## SrNdAlO4 (space group I4mm)
DFT-HSE06 results
density ρ: 6.24 g/cc
decomposition energy (negative if stable): 0 meV atom⁻¹

## BaIn2Sb4 (space group Pnma)
DFT-r2SCAN results
r2SCAN electronic dielectric constant: 20.21

## Y2CS (space group R-3m)
DFT-HSE06 results
calculated smallest valence-to-conduction band separation at the same k-point: 0.75 eV
density ρ: 4.87 g/cc
decomposition energy (negative if stable): -45 meV atom⁻¹

## Li2CdSnSe4 (space group I-42m)
r²SCAN+rVV10 results
remark: with most of the surface rearranged
elongation of the equilibrium morphology: 1
flatness of the Wulff polyhedron: 1.2
Wulff area fraction of the main facet family: 32 %
average surface energy of the equilibrium crystal shape: 0.58 J m-2
formation energy at a particle size of 5 nm: -0.793 eV/atom
particle sphericity from the Wulff construction: 0.95

## Cu2ZnGeTeSe3 (space group Cm)
r²SCAN+rVV10 results
formation energy per atom: -0.35 eV/atom

## Zr5Sn3N (10-10) (space group P6_3/mcm)
DFT-r2SCAN results
vacuum work function: 4.21 eV

## CaCu2O2 (100) (space group I4_1/amd)
DFT-r2SCAN results
ionization potential (IP): 3.97 eV

## Ag2CuSbTe4 (space group I-42m), (213) surface
r²SCAN+rVV10 results
surface energy: 0.39 J m-2

## cubic perovskite LaAlO3
DFT-HSE06 results
static dielectric constant κ: 34.4
measured: LaAlO3 (perovskite, R-3c): static permittivity = 23 (ceramic, at microwave frequency)

## Fe13Ge2 (space group C2/m)
DFT-r2SCAN results
B0: 161 GPa

## CaGa4O7 (space group C2/c)
TASK results
calculated band gap Eg: 4.63 eV

## AgInGeSe4 (121) (space group I-4)
r²SCAN+rVV10 results
remark: may be polar
surface energy: 0.64 J m-2

## stannite Cu2ZnGeS4 (space group I-42m), (001) surface
r²SCAN+rVV10 results
surface energy: 0.65 J m-2

## K2GeTeO6 (space group R3)
DFT-HSE06 results
calculated smallest valence-to-conduction band separation at the same k-point: 5.03 eV
calculated electronic band gap Eg with SOC included: 4.87 eV
density ρ: 4.35 g/cc
decomposition energy (negative if stable): 7 meV atom⁻¹

## Sc2SnO2 (space group I4/mmm)
r²SCAN+rVV10 results
magnetic moment: 0.00 μB per atom

## rhombohedral Ge4Sb2Te7
the study of doping limits (r²SCAN+rVV10, against HSE06's band edges) results
n-type dopability limit below the conduction-band minimum (CBM): 0.69 eV
lowest Fermi level attainable by p-type doping, referenced to the VBM: -0.05 eV

## Hf5Te (space group C2/m), (001) surface
DFT-r2SCAN results
surface energy: 0.91 J m-2

## MgZn3Te4 (space group P-4m2)
r²SCAN+rVV10 results
density ρ: 5.16 g/cc
decomposition energy (negative if stable): 12 meV atom⁻¹
E_coh: 2.76 eV/atom

## B2 ScRu (space group Pm-3m)
r²SCAN, harmonic results
minimum optical phonon frequency at q = 0 (r2SCAN, imaginary given as negative): 214 1/cm
highest optical phonon frequency at the Gamma point calculated with r2SCAN without LO/TO splitting: 214 1/cm
lowest cell-doubling phonon frequency (r2SCAN, negative if imaginary): 124 1/cm
frequency of the leading phonon instability in r²SCAN (negative, 0 if no mode is unstable): 0 1/cm
highest r2SCAN phonon frequency: 304 1/cm
r²SCAN mean phonon frequency: 175 1/cm

## CrZr15O32 (02-1) (space group P1)
DFT-r2SCAN results
surface energy: 1.34 J m-2

## Sc5AsTe5 (space group Cm)
DFT-r2SCAN results
average surface energy of the equilibrium crystal shape: 0.45 J m-2
Wulff area fraction of the main facet family: 63 %
flatness of the Wulff polyhedron: 1.056
elongation of the equilibrium morphology: 1
particle sphericity from the Wulff construction: 0.82
formation energy at a particle size of 5 nm: -1.319 eV/atom

## Mg4PtCu (space group I422)
DFT-r2SCAN results
density ρ: 5.45 g/cc
decomposition energy (negative if stable): 23 meV atom⁻¹
E_coh: 3.17 eV/atom
D(EF): 0.36 per eV per atom

## Hf2NbMn8Al (01-11) (space group P3m1)
DFT-r2SCAN results
surface energy: 2.21 J m-2

## epsilon-Ag3Sn (100)
DFT-r2SCAN results
H adsorption energy (r2SCAN): 0.17 eV
Cl adsorption energy (r2SCAN): -0.81 eV
r2SCAN adsorption energy of H relative to that of Cl: 0.98 eV